formula, symmetry, system, theory, remark, result
"amorphous mixed oxide of indium, gallium and zinc in the atomic proportions 1:3:6", -, "Ga atom (neighbours O at 1.86, 1.88, 1.93 and 2.17 Å; H at 1.63 Å; nearest metal Zn at 2.89 Å; 1.63 Å from the defect) at an O vacancy holding one H (charge -1; as H on metal; the missing O was bonded to 1 In, 1 Ga and 2 Zn; nearest metals Zn at 1.6 Å, Zn at 1.8 Å, Ga at 2.2 Å, In at 2.3 Å and Zn at 2.6 Å)", LAK ΔSCF on r²SCAN geometries, "not checked against measurements; a learned potential made the glass; it may ionize in a larger cell; metals trap two of the electrons, and in HSE06 such forms are almost never as stable as charge +1; without the cell's charged background, about 0.2 eV higher per unit of positive charge", core-level Ga 2p binding-energy shift (relative to its element's mean in the defect-free film) -0.31 eV
+3.0% biaxially strained clean GaAs(110), -, "reaction PH3(g) → PH2* + H* (dissociative adsorption; PH2 goes to the Ga atom and H to the As atom) at two bonded surface atoms (bare Ga and bare As), 1.44 nm² supercell", r²SCAN+rVV10, -, P-Ga distance at the transition state (a bond that the reaction forms) 2.37 Å; H-As distance at the transition state (a bond that the reaction forms) 1.77 Å; P-H distance at the transition state (a bond that the reaction breaks) 1.79 Å; lower bound on the transition state's imaginary frequency 877 cm-1
cubic (B1) Al0.67Sc0.33N with 8.33% cation-site Hf and 8.33% anion-site C substitution, -, "cell and ions relaxed to zero stress, single Al28Sc16Hf4C4N44 SQS cell", PBEsol, not checked against measurements, lattice constant a 4.276 Å
amorphous Ga-Zn oxide (Ga:Zn = 5:1), -, O atom (of those within 4 Å) whose 1s level changes most at an O vacancy (charge 0), r²SCAN with half a core hole, such values missed their lab check; a learned potential made the glass; some sites include a lasting rearrangement of the glass, "shift of the onset of the O K-edge absorption (relative to the same atom without the defect, highest of 32 sites) 0.09 eV; scatter (1σ) of the shift of the onset of the O K-edge absorption (over 32 sites) 0.34 eV; shift of the onset of the O K-edge absorption (relative to the same atom without the defect, mean over the 3 sites where it's bonded to 2 Ga) -1.09 eV; shift of the onset of the O K-edge absorption (relative to the same atom without the defect, mean over the 14 sites where it's bonded to 2 Ga and 1 Zn) -0.46 eV; shift of the onset of the O K-edge absorption (relative to the same atom without the defect, mean over the 7 sites where it's bonded to 3 Ga) -0.43 eV; shift of the onset of the O K-edge absorption (relative to the same atom without the defect, mean over the 3 sites where it's bonded to 3 Ga and 1 Zn) -0.35 eV"
zinc-blende Ge0.5Si0.5, -, "K_Ge, atoms exchanged with reservoirs of the pure elements", rev-vdW-DF2 with HSE06 band edges, not converged with the cell's size; not checked against measurements, most stable charge with Fermi level in mid gap 0.00 e
Al(111) (clean surface), -, "N atom (in NH2; bonded to 2 H, and to 2 Al of the surface) of the adsorbed product of the step NH3 → NH2* + H* (NH3 dissociates at a bond to H), surface coverage 0.91 nm⁻²", r²SCAN+rVV10, the product may have lower forms, bond length N-H 1.02 Å; bond length N-Al (to the surface) 1.99 Å; height above the adsorbate-free surface's top heavy atom 1.5 Å
intermetallic Al3Hf, I4/mmm, "unsupported (112) film with a thickness of 0.7 nm, made, D0₂₂ structure, 3 atomic layers, 300 K, current along [1-10]", RPBE on rescaled r²SCAN geometries, not checked against measurements, ballistic conductance per width 4.71 G₀/nm; ballistic conductance per cross-sectional area 0.511 ×10¹⁵ S/m²; ratio to the bulk's ballistic conductance per area 1.13; ratio to the bulk's conductivity (at the same constant relaxation time) 0.533
aqueous reaction of the OH⁻ ion with MoO2(OH)-NHMoO2OH (a model cluster for the oxidised surface of molybdenum nitride) that breaks the Mo–N bond, -, "1 M etchant, +3 explicit H2O, hydrolytic cleavage", ωB97M-V/C-PCM//B3LYP-D4, "this method missed its lab check; the change with temperature is unreliable; the metal has fewer neighbors than in many solids, so may react far more easily than its film; the metal may hold too few waters; ωB97M-V's barriers on metals are below measured ones; forms with a further bridge, which can be much lower, were left out", "log10 of the Eyring rate per bond in s⁻¹ (80 °C, 1 mol/L of etchant) 12.9"